With spin-polarised G0W0@r²SCAN (with PBEsol+U's spin-orbit coupling added), we obtain for KMg2FeAlSi3O12 (space group P1) (start: r²SCAN) a band gap by G0W0 from r2SCAN with spin-orbit coupling of 4.06 eV, a splitting of the conduction edge between the spins by G0W0 from r2SCAN with spin-orbit coupling of 0.17 eV and a margin from the conduction edge up to the lowest empty d level by G0W0 from r2SCAN with spin-orbit coupling of 0.00 eV.
Calculations on MnNiF₆ (space group R-3) (start: r²SCAN) with spin-polarised G0W0@r²SCAN (with r²SCAN+U's spin-orbit coupling added) yield a band gap by G0W0 from r2SCAN with spin-orbit coupling of 3.82 eV, a splitting of the conduction edge between the spins by G0W0 from r2SCAN with spin-orbit coupling of 0.38 eV and a margin from the conduction edge up to the lowest empty d level by G0W0 from r2SCAN with spin-orbit coupling of 0.00 eV.